formula	space group	system	functional	result
Pt2NiCu9	P-3m1	-	EAM (force field)	lowest optical phonon at the zone centre (negative if imaginary) 70.84 cm⁻¹
Au4Ga3Sn3	#156	Ga_{Au}[0] (site 2 of 4), 40-atom cell, from the pure elements	DFT (PBEsol)	formation energy 0.6 eV